Simulation summary

formula & symmetry & case & functional & remark & result \\
\hline
isolated aluminum adatom on a two-layer pseudomorphic aluminum film on the (0001) surface of ruthenium & - & - & r2SCAN+rVV10 & this method missed its lab check on metal adatoms; the adatom is metastable, as it's lower once it enters or rearranges the surface; the added element's arrangement is assumed & Eb of the adatom relative to the free atom (negative = bound) -2.717 eV \\
2H-AlN & - & V_Al-H_i associate, charge +1, spin 3/2, about Cs symmetry, nucleus: Al with 4 N at 1.87 to 1.88 Å, 1.88 Å from the atom with the most spin, mean of 2 alike, the lower in isotropic coupling's size of 2 such & r2SCAN on HSE06 geometries & a state with opposed spins is lower; the ground state is unsure; the sign means little, as η is near 1 & ²⁷Al quadrupolar coupling constant -3.00 MHz \\
wurtzite GaN & P63mc & B on Ga's site next to interstitial F, in its lowest form at each charge & r²SCAN & not checked against measurements & algebraically smallest eigenvalue of Pij, the elastic dipole tensor, in the 0 charge state (positive if the crystal expands) -9.2 eV; second-largest principal component of the elastic dipole tensor for charge state 0 (positive if the defect expands the lattice) -6.3 eV; highest principal component of the elastic dipole tensor, P_max (charge state 0, positive for expansion of the host) 18.6 eV \\
lanthanum-doped wurtzite AlN (8.33% of cation sites) & - & (0001) thin film under +1% biaxial strain, one quasirandom Al44La4N48 supercell & r2SCAN+rVV10 & - & ECN of Al 4.0; average bond length lav of Al 1.913 Å; ECN of La 4.1; average bond length lav of La 2.327 Å; ECN of N 3.7; average bond length lav of N 1.917 Å \\